First-principles data

Formula  Symmetry  Theory  Remark  Energy relative to the I41/a structure [meV/atom]
yttrium niobate (YNbO4)  C2/m  GGA-PBEsol  -  91.72
calcium tungsten oxide (CaWO4)  P2/c  M06-SX  doubtful: it includes the strain energy of another functional's geometry  56.19